Simulation summary

| formula | space group | case | functional | remark | result |
|---|---|---|---|---|---|
| Hf1 Re1 S2 Te2 | Imm2 | under biaxial strain of -2% in the (001) plane | PET-MAD-S 1.6 (machine-learned potential) | - | strain energy 5.623 meV/atom; average in-plane stress (σxx + σyy)/2 (tensile > 0) -1.929 GPa |
| S2 Zr1 | P21/c | - | PBE0@PBE | - | theoretical direct band gap 2.567 eV |
| GeV4C4Sn | Imm2 | - | PBE | doubtful: it includes the strain energy of another functional's geometry | formation enthalpy 0.43 eV/atom |
| YAl3N4 | P3m1 | on the lattice of ScAl3N4 | HSE06 | - | theoretical E_gap 3.53 eV |
| A15 V3Si | Pm-3n | under biaxial strain of +2% in the (001) plane | MACE-MPA-0 (machine-learned potential) | - | strain energy 7.883 meV/atom; average in-plane stress (σxx + σyy)/2 (tensile > 0) 4.782 GPa |
| B2 LiAu | - | - | PET-OMat-S (machine-learned potential) | - | volume 15.2 A^3/atom |
| C1 Ge3 Ta4 | P-43m | - | PET-OMAD-S (machine-learned potential) | - | volume 20.8 A^3/atom |
| Hf2 S5 Se1 Ta1 | Cm | - | r2SCAN | - | density of states within about 0.2 eV of the Fermi energy 0.281 states/eV per atom |